Simulation summary

optB88-vdW gives BaIrO$_{6}$Si in P312 a magnetization M of 0.1 μB per atom.